## Nb2WAlC2 (space group P63mc), neutral W-on-Al antisite, 48-atom cell
r2SCAN+SOC results
DOS near EF (about ±0.4 eV): 0.386 states/eV per atom

## tetragonal Zr₄NbAu₃ (space group P4/mmm, #123), point defect W_Nb, 1 in 4
r²SCAN results
length of lattice vector a: 3.363 Å
unit-cell edge length c: 14.06 Å
⟨dNN⟩ (dopant site, 8-fold coordination): 2.874 Å
change in average atomic volume: -0.429 %

## Mo3B2 (space group P4/mbm), Zr substituting for Mo (12-fold site), 1 in 18
rMS-RPBEl results
remark: doubtful: it includes the strain energy of another functional's geometry
substitution energy E_sub: 0.20 eV

## trigonal V₂PdAgS₄ (space group P3̄m1, #164)
GGA-PBEsol results
second-order elastic constant C33: 404.3 GPa
second-order elastic constant C44: 23.23 GPa
Hill-averaged Poisson ratio: 0.313
aggregate compressional wave velocity VP: 5.597 km s⁻¹
transverse sound velocity vt of the polycrystalline aggregate: 2.918 km s⁻¹
Debye temperature ΘD from the average sound velocity: 387.7 K